First-principles data

Task: estimate the PBEsol result for cubic ZnRuZrSc [F-43m].
Answer: frequency of the lowest Γ-point optical mode (negative values denote imaginary frequencies) 101.2 cm⁻¹, electron-phonon coupling strength λ 0.629 and electron mean free path at 300 K 2.994 nm

Task: estimate the r2SCAN result for tetragonal Ti4CuRh3 [P4/mmm].
Answer: frequency of the lowest Γ-point optical mode (negative values denote imaginary frequencies) 65.74 cm⁻¹

Q: What does PBEsol give for Cd4ZnTe5 [Imm2]?
A: The frequency of the lowest Γ-point optical mode (negative values denote imaginary frequencies) is 30.03 cm⁻¹.

Q: What does PBEsol give for Gd2ScInO [P4/mmm] (remark: not the ground state)?
A: The frequency of the lowest Γ-point optical mode (negative values denote imaginary frequencies) is 94.17 cm⁻¹.

Q: What does r2SCAN give for tetragonal In7As5Sb2 [I-4m2]?
A: The frequency of the lowest Γ-point optical mode (negative values denote imaginary frequencies) is 31.60 cm⁻¹, the orientation-averaged phonon thermal conductivity at 300 K is 11.06 W/(m·K), the phonon thermal conductivity perpendicular to the c-axis at 300 K is 12.62 W/(m·K) and the lattice thermal conductivity (κxx + κyy + κzz)/3 at 300 K with one isotope per element is 11.09 W/(m·K).

Task: estimate the PBEsol result for MgGeN2 [I-42d] (at 3 GPa).
Answer: frequency of the lowest Γ-point optical mode (negative values denote imaginary frequencies) 250.9 cm⁻¹, orientation-averaged phonon thermal conductivity at 300 K 63.53 W/(m·K), phonon thermal conductivity perpendicular to the c-axis at 300 K 62.36 W/(m·K), lattice thermal conductivity in the c direction at 300 K 65.85 W/(m·K) and lattice thermal conductivity (κxx + κyy + κzz)/3 at 300 K with one isotope per element 70.72 W/(m·K)

Q: What does PBEsol give for tetragonal Ru3MoSi2 [P4/mmm]?
A: The frequency of the lowest Γ-point optical mode (negative values denote imaginary frequencies) is 87.52 cm⁻¹.

Q: What does PBEsol give for Mg5Si [P-62m]?
A: The frequency of the lowest Γ-point optical mode (negative values denote imaginary frequencies) is 118.4 cm⁻¹ and the electron mean free path at 300 K is 10.02 nm.

Q: What does PBEsol give for rhombohedral Ga3In2N5 [R3m]?
A: The frequency of the lowest Γ-point optical mode (negative values denote imaginary frequencies) is 57.71 cm⁻¹, the orientation-averaged phonon thermal conductivity at 300 K is 53.22 W/(m·K), the phonon thermal conductivity perpendicular to the c-axis at 300 K is 65.04 W/(m·K) and the lattice thermal conductivity (κxx + κyy + κzz)/3 at 300 K with one isotope per element is 56.64 W/(m·K).

Task: estimate the rVV10 result for rhombohedral LaHBrI [R3m] (pressure: 1 GPa).
Answer: frequency of the lowest Γ-point optical mode (negative values denote imaginary frequencies) 82.06 cm⁻¹

Q: What does r2SCAN give for rhombohedral Cd4SSe2Te [R3m]?
A: The frequency of the lowest Γ-point optical mode (negative values denote imaginary frequencies) is 24.75 cm⁻¹.

Task: estimate the MACE-MPA-0 (machine-learned potential) result for BeZn4STe4 [I-4].
Answer: frequency of the lowest Γ-point optical mode (negative values denote imaginary frequencies) 64.56 cm⁻¹

Q: What does PBEsol give for tetragonal Zn2CuMg3 [P4/mmm]?
A: The frequency of the lowest Γ-point optical mode (negative values denote imaginary frequencies) is 94.58 cm⁻¹.

Q: What does PET-OMAD-S (machine-learned potential) give for tetragonal Hf2Ge [I4/mcm] ([001]–[110] shear strain: +4.5%)?
A: The frequency of the lowest Γ-point optical mode (negative values denote imaginary frequencies) is 81.36 cm⁻¹.

Task: estimate the PBEsol result for tetragonal AlScN2 [P-4m2] (pressure: 8 GPa).
Answer: frequency of the lowest Γ-point optical mode (negative values denote imaginary frequencies) 266.0 cm⁻¹, orientation-averaged phonon thermal conductivity at 300 K 85.61 W/(m·K), phonon thermal conductivity perpendicular to the c-axis at 300 K 102.2 W/(m·K), lattice thermal conductivity in the c direction at 300 K 52.40 W/(m·K) and lattice thermal conductivity (κxx + κyy + κzz)/3 at 300 K with one isotope per element 85.68 W/(m·K)

Q: What does r2SCAN give for orthorhombic NiSi2P3 [Imm2] (uniaxial strain ∥ [100]: +3%, transverse dimensions constant)?
A: The frequency of the lowest Γ-point optical mode (negative values denote imaginary frequencies) is 142.5 cm⁻¹.

Q: What does HSEsol give for CrB-type YGe?
A: The frequency of the lowest Γ-point optical mode (negative values denote imaginary frequencies) is 114.7 cm⁻¹.

Q: What does r2SCAN give for orthorhombic InZnAg2 [Cmmm]?
A: The frequency of the lowest Γ-point optical mode (negative values denote imaginary frequencies) is 20.84 cm⁻¹.

Q: What does r2SCAN give for cubic AlZnPtRu [F-43m]?
A: The frequency of the lowest Γ-point optical mode (negative values denote imaginary frequencies) is 174.3 cm⁻¹, the electron-phonon coupling strength λ is 0.116 and the electron mean free path at 300 K is 32.46 nm.

Q: What does PBEsol give for monoclinic Au2AsPS8 [C2]?
A: The frequency of the lowest Γ-point optical mode (negative values denote imaginary frequencies) is 63.63 cm⁻¹.

Task: estimate the HSE06 result for cubic AuTi3N [Pm-3m] (+3% (001) biaxial strain).
Answer: frequency of the lowest Γ-point optical mode (negative values denote imaginary frequencies) 124.5 cm⁻¹

Task: estimate the r2SCAN result for NbPt2 [Immm] (+1.6% biaxial strain in the (001) plane, other dimensions held).
Answer: frequency of the lowest Γ-point optical mode (negative values denote imaginary frequencies) 95.23 cm⁻¹

Task: estimate the MACE-MPA-0 (machine-learned potential) result for trigonal Al2Ru2Ge [P-3m1].
Answer: frequency of the lowest Γ-point optical mode (negative values denote imaginary frequencies) 101.3 cm⁻¹

Task: estimate the MACE-MPA-0 (machine-learned potential) result for monoclinic Eu4STe3 [C2/m].
Answer: frequency of the lowest Γ-point optical mode (negative values denote imaginary frequencies) 56.19 cm⁻¹

Q: What does HSE06 give for Ca4La4IrRu [I4/mmm]?
A: The frequency of the lowest Γ-point optical mode (negative values denote imaginary frequencies) is -48.49 cm⁻¹.

Q: What does MACE-MPA-0 (machine-learned potential) give for tetragonal V2SiO5 [I4_1/amd] (-1.5% uniaxial strain parallel to [001])?
A: The frequency of the lowest Γ-point optical mode (negative values denote imaginary frequencies) is 103.1 cm⁻¹.

Task: estimate the PBEsol result for Ca2ScO3Cl [P4/nmm] (on the lattice of Sr2ScO3Cl).
Answer: frequency of the lowest Γ-point optical mode (negative values denote imaginary frequencies) -125.5 cm⁻¹, orientationally averaged electronic relative permittivity εr,∞ 3.801, direction-averaged n(0) 1.950 and refractive index difference ne − no -0.040

Q: What does r2SCAN give for monoclinic Ba6Te2S3Se [C2]?
A: The frequency of the lowest Γ-point optical mode (negative values denote imaginary frequencies) is 53.01 cm⁻¹, the orientationally averaged electronic relative permittivity εr,∞ is 4.814 and the direction-averaged n(0) is 2.194.

Task: estimate the r2SCAN result for monoclinic Zr3Mg2O8 [C2/m].
Answer: frequency of the lowest Γ-point optical mode (negative values denote imaginary frequencies) 95.76 cm⁻¹, orientationally averaged electronic relative permittivity εr,∞ 3.766 and direction-averaged n(0) 1.941

Task: estimate the PBEsol result for trigonal Zn5Cd2MgSe8 [P3m1].
Answer: frequency of the lowest Γ-point optical mode (negative values denote imaginary frequencies) 19.23 cm⁻¹

Q: What does r2SCAN give for Nb3Co4Cu [I4/mmm] (on the lattice of Nb3Ru4Cu)?
A: The frequency of the lowest Γ-point optical mode (negative values denote imaginary frequencies) is 88.58 cm⁻¹.

Q: What does r2SCAN give for orthorhombic Mn3PtB2 [Fmm2]?
A: The frequency of the lowest Γ-point optical mode (negative values denote imaginary frequencies) is -164.8 cm⁻¹.